Computed values

Si-site As (site 4 of 5) in Sn5Ge2Si5 (Pmm2, orthorhombic) (1 in 10) was studied in vdW-DF-cx (remark: doubtful: it includes the strain energy of another functional's geometry), where its energy of substitution equals 0.16 eV.

Within LDA, a (100)-oriented RuAsP surface (Pmn21, orthorhombic) (7.3 Å film) (remark: doubtful: it includes the strain energy of another functional's geometry) is found to have a γ_surf of 1.95 J/m².

Within PBE, K-site Sr in KLuS2 (R-3m, rhombohedral) (14.3% Sr) (remark: doubtful) is found to have a net μ_spin per cell of 0.195 Bohr magnetons and a maximum local spin moment of 0.011 Bohr magnetons.

A freestanding sheet of SnPtS4 was studied in revPBE, where its calculated energy band gap equals 1.30 eV.